Within DFT (r2SCAN), tetragonal LaY2Co2B2O3 (I4/mmm) ((001) in-plane biaxial strain of +0.5%) is found to have a volume of 12.7 Å³/atom.

Within DFT (r2SCAN), BaSr2MgSb2O (I4mm) is found to have a density of 4.661 g/cm³, a mean distance to the nearest neighbour of 2.716 Å, a lattice constant a of 4.984 Å, a lattice constant c of 17.11 Å and a mean distance from the Mg site to its first shell of neighbours of 2.027 Å.

Within rMS-RPBEl, monoclinic ordered In0.5Al1.5S0.5Te2.5 (Cm) (at p = 3 GPa) (remark: doubtful) is found to have a mean electron effective mass of 0.26 m_e.

Within WC, monoclinic Pd3Pt3Ge8 (P2/m) (remark: doubtful: it includes the strain energy of another functional's geometry) is found to have a formation energy of -0.36 eV/atom.

monoclinic Sc6AsP2Sb3 (C2/m) ((010) in-plane biaxial strain of -1%) was studied in DFT (PBEsol), where its density of states within about 0.4 eV of the Fermi level equals 0.267 states/eV per atom, its energy relative to the unstrained cell equals 2.017 meV/atom and its mean in-plane stress, positive in tension equals -1.569 GPa.

Ba2Ag2Te2Se (C2/m) was studied in DFT (r2SCAN) (remark: doubtful), where its mean electron effective mass equals 0.53 m_e.

orthorhombic NiTa2O6 (Cmmm) was studied in MACE-MPA-0 (machine-learned potential) (remark: not the ground state), where its elastic Debye temperature equals 477.2 K.

Within PET-OMat-S (machine-learned potential), trigonal ordered Ga0.5Al0.5Sb0.625As0.375 (P3m1) is found to have a lowest optical phonon at the zone centre (negative if imaginary) of 24.18 cm⁻¹.

Within r2SCAN+D3(BJ), hcp Ar is found to have a volume of 37.1 Å³/atom.

hexagonal Ba5Mg (P-62m) was studied in DFT (LDA) (remark: doubtful: it includes the strain energy of another functional's geometry), where its formation energy equals 0.08 eV/atom.

MgErIr4 (F-43m) was studied in HSE12s, where its net magnetic moment equals 0.40 μB/atom.

Within HSE06+D3, triclinic C6H5IN2 (P-1) (at p = 4 GPa) (remark: doubtful) is found to have a hole mass (harmonic mean over directions) of 4.078 m_e.

Within r2SCAN+rVV10, NiAlCl6 (C2/m) (+1.5% biaxial strain in the (100) plane) is found to have a lattice constant a of 11.62 Å, a lattice constant b of 10.43 Å, a lattice constant c of 5.867 Å, a density of 2.854 g/cm³, a mean distance to the nearest neighbour of 2.265 Å and a shortest distance from Ni to its first shell of neighbours of 2.216 Å.

Within WC, orthorhombic TaV2C (Cmcm) (remark: doubtful: it includes the strain energy of another functional's geometry) is found to have a formation energy of -0.44 eV/atom.

hexagonal MnCo7 (P-6m2) was studied in DFT (r2SCAN) (remark: doubtful), where its volume equals 11.1 Å³/atom.

orthorhombic NbW (Cmmm) was studied in BLYP, where its density of states within about 0.4 eV of the Fermi level equals 0.714 states/eV per atom.

tetragonal Mn3Co4Ge (P4/mmm) was studied in DFT (PBEsol) (remark: doubtful: it relaxed to a cell whose proportions differ from the given one's by over 8%), where its volume equals 11.2 Å³/atom.

Within EAM (force field), Ag2Cu4Al (R3m) is found to have an elastic constant C44 of 30.63 GPa, a Poisson's ratio (Hill average) of 0.376, a longitudinal speed of sound in a polycrystal of 4.287 km/s, a transverse speed of sound in a polycrystal of 1.913 km/s and an elastic Debye temperature of 264.5 K.

trigonal SnSi5CGe5 (P3m1) was studied in DFT (LDA), where its density of states within about 0.4 eV of the Fermi level equals 0.123 states/eV per atom.

rhombohedral NaRhSe2 (R-3m) was studied in hybrid DFT (HSE06), where its calculated smallest direct gap equals 1.823 eV.

trigonal Pb6SSe4Te (P3m1) was studied in PET-OMat-S (machine-learned potential), where its formation energy equals -0.53 eV/atom.

Within DFT (PBEsol), cubic perovskite TlNiF3 ((110) in-plane biaxial strain of -1%) (remark: doubtful: the result may have an error that comes from the set-up or the analysis) is found to have a largest spin moment on one atom of 1.548 μB.

Ti3Pd3Si2Ge (P-6) was studied in DFT (LDA), where its volume equals 14.4 Å³/atom.

tetragonal Ag8Ni (I4/mmm) was studied in DFT (PBEsol), where its density equals 10.67 g/cm³, its mean distance to the nearest neighbour equals 2.778 Å, its lattice constant a equals 8.502 Å, its lattice constant c equals 3.969 Å and its mean distance from the Ag site to its 12 nearest neighbours equals 2.830 Å.